{"compound": "AsHg2I2", "space_group": "P-1", "system": "pressurized to 2 GPa", "method": "HSE06+D3(BJ)", "calculated E_gap [eV]": 1.79}
{"compound": "PtNi5", "space_group": "P-6m2", "system": "+1.5% biaxial strain in the (0001) plane, other dimensions held", "method": "HSEsol", "remark": "doubtful", "strain energy Es [meV/atom]": 6.186, "average in-plane normal stress (+ tensile, − compressive) [GPa]": 6.024}
{"compound": "ZrSeS4", "space_group": "P2/m", "method": "rVV10", "remark": "without LO-TO splitting", "highest phonon wavenumber at q = 0 (without LO–TO splitting) [cm^-1]": 315}
{"compound": "B2C8HgN8", "space_group": "P-3m1", "system": "-3% (0001) biaxial strain", "method": "HSE06+D3", "strain component in the direction normal to (0001) [%]": 2.704}
{"compound": "LaMo2Si2C", "space_group": "P4/mmm", "system": "+0.8% uniaxial strain along [110]", "method": "PET-OMAD-S (machine-learned potential)", "strain energy Es [meV/atom]": 0.550, "uniaxial stress (tension positive) [GPa]": 1.495}
{"compound": "Li2Se2SnSrTe2", "space_group": "Fmm2", "method": "PBEsol", "directional harmonic mean hole mass ⟨1/mh*⟩⁻¹ [m_e]": 0.514, "Hill shear modulus [GPa]": 13.31, "modulus of elasticity (Hill average) [GPa]": 34.12, "highest zone-center phonon frequency of the computed cell [cm^-1]": 321.9, "mixing energy relative to Li2SrSnSe4 and Li2SrSnTe4 in the I-42m structure [meV/atom]": 12.02, "Voigt-Reuss-Hill Poisson ratio ν_VRH": 0.281}
{"compound": "ordered Sc0.5Al0.5N", "space_group": "I41/amd", "system": "+1.5% (001) biaxial strain, out-of-plane dimension fixed", "method": "PBE0", "calculated lowest direct bandgap [eV]": 2.863}
{"compound": "ordered In0.5Ga0.5N", "space_group": "P3m1", "system": "under uniaxial strain of -3% in the [0001] direction", "method": "r2SCAN-L", "strain energy Es [meV/atom]": 9.209, "uniaxial stress (tension positive) [GPa]": -7.336}
{"compound": "CuNi2Ta", "space_group": "I-4m2", "system": "fixed ZrNi2Cu cell", "method": "LDA", "near-Fermi-level density of states (DOS, window half-width ≈ 0.2 eV) [states/eV per atom]": 0.956, "mean carrier speed at the Fermi energy [10⁵ m/s]": 2.032, "maximum atom-resolved spin moment [Bohr magnetons]": 0.000}
{"compound": "PS3Sc4", "space_group": "Pm-3m", "method": "r²SCAN", "volume [Å3/atom]": 18.0}
{"compound": "NbSnSe2", "space_group": "P-6m2", "method": "PBEsol+DMFT", "calculated E_gap [eV]": 0.00}
{"compound": "SnGeSeTe", "space_group": "Pmc21", "method": "rVV10", "a-axis length [Å]": 4.199, "unit-cell edge length b [Å]": 4.862, "c-axis length [Å]": 11.64, "crystallographic density Dx [g/cm^3]": 5.561, "average nearest-neighbor distance [Å]": 2.759}